Calculated properties

| compound | system | theory | remark | share of the conduction band edge on Ga [%] | spin splitting of the conduction band edge (minority minus majority) [eV] |
|---|---|---|---|---|---|
| Ga-substituted 3C-SiC (F-43m, 1.56% of the C sublattice, dopant concentration 7.6×10²⁰ cm⁻³) | neutral dopants in a periodic supercell, undoped r2SCAN lattice parameters, without SOC | TASK on r2SCAN geometries | not checked against measurements | 1.6 | 0.008 |